crystal  space group  case  theory  remark  result
HgCrF6  R-3  Cd substituting for Hg, 1 in 4  r2SCAN  doubtful: the run may have ended in a false, metastable or unconverged electronic or spin state  largest spin moment on one atom 1.833 μB
Zr3TaC2N2  R-3m  (11-20) slab, 4.8 Å film  PBEsol  -  surface energy 3.4 J/m²
Y2ScAs2  P4/mbm  Sb substituting for As, 1 in 12  HSEsol  -  density of states within about 0.4 eV of the Fermi level 0.573 states/eV per atom
TiPt8  I4/mmm  gold on the platinum site (next to 11 Pt and 1 Ti), 4.17% Au  r2SCAN  -  lattice constant a 8.370 Å; lattice constant c 3.915 Å; mean distance from the doped site to its 12 nearest neighbours 2.812 Å; change in volume per atom 0.531 %
ZrCoPt2  I4/mmm  -  r2SCAN  -  magnetic moment 0.4 μB per atom
Mg2Hg2SeTe3  Pm  -  HSE06  -  theoretical band gap 1.4 eV
Zr4IrGa  I422  -  r²SCAN+SOC  -  formation energy -0.6 eV per atom
MnCoPt6  P4/mmm  neutral Pt vacancy (next to 4 Mn and 8 Pt), 32-atom cell, from the pure elements  r²SCAN+rVV10  not the ground state; doubtful: it includes the strain energy of another functional's geometry  formation energy 1.9 eV
ordered Cs2PbCl2I0.5Br1.5  Amm2  -  r2SCAN  -  hole mass (harmonic mean over directions) 0.444 m_e; energy of mixing from Cs2PbCl2Br2 and Cs2PbCl2I2 in the I4/mmm structure 2.033 meV/atom
CoAg2Cu  Cm  -  LDA  -  density of states within about 0.4 eV of the Fermi level 0.791 states/eV per atom; spin polarisation near the Fermi level -62.42 %; largest spin moment on one atom 1.642 μB
LiSr3Ru2O9  P-3  calcium on the strontium site (site 1 of 2), 1 in 9  HSE06  -  density of states within about 0.4 eV of the Fermi level 0.416 states/eV per atom
Cd3In2GeO8  P1  gallium on the cadmium site (site 1 of 3), 1 in 6  PET-MAD-S 1.6 (machine-learned potential)  -  substitution energy -2.2 eV
CuCoS2  R-3m  -  MACE-MPA-0 (machine-learned potential)  -  formation energy -0.3 eV per atom
Sn2BiSbS5  Cm  -  r2SCAN  -  formation energy -0.3 eV per atom
La5Ag4Cu  P4/mmm  -  PET-MAD-S 1.6 (machine-learned potential)  -  lowest optical phonon at the zone centre (negative if imaginary) 23.08 cm⁻¹
LuAlLa6O2  Pmma  -  PBEsol  -  formation energy -1.3 eV per atom